DFT-r2SCAN run on magnesium selenite (MgSeO3) in C2/c, monoclinic, (201) facet (remark: perhaps lowered by a distortion) finished: surface energy per unit area = 0.5 J m-2
DFT-r2SCAN run on Pd13B2 (131) in P-1, triclinic finished: surface energy per unit area = 1.6 J m-2
DFT-r2SCAN run on Mo2Sr5N7 (111) in P-1, triclinic finished: surface energy per unit area = 0.8 J m-2
r²SCAN+rVV10 run on SnHgLi2Te4 (100) in I-42m, tetragonal (remark: perhaps lowered by a distortion) finished: surface energy per unit area = 0.4 J m-2